| formula | space group | functional | ΔH_f [eV per atom] |
|---|---|---|---|
| Al5 Ru1 | P4/mmm | MACE-MPA-0 (machine-learned potential) | -0.22 |
| Cs1 Ge1 I1 O6 | P312 | PBEsol+D3(BJ) | -1.27 |